compound & symmetry & theory & remark & result \\
\hline
TaNi2Nd3O9 & P2_1/c & r²SCAN+U & 4f levels left out & calculated band gap 2.74 eV \\
Ga4As3P & P-43m & r2SCAN & - & lattice thermal conductivity along a at 300 K by the Boltzmann equation in r2SCAN 38.24 W/(m K); lattice thermal conductivity along b at 300 K by the Boltzmann equation in r2SCAN 38.24 W/(m K); lattice thermal conductivity along c at 300 K by the Boltzmann equation in r2SCAN 38.24 W/(m K); free path beyond which half of the heat is carried at 300 K by the Boltzmann equation in r2SCAN 350.3 nm; mean lattice thermal conductivity with one isotope of each element at 300 K by the Boltzmann equation in r2SCAN 38.98 W/(m K); share of the heat-carrying phonons' scattering that is by four-phonon collisions at 300 K by the Boltzmann equation in r2SCAN 8.9 % \\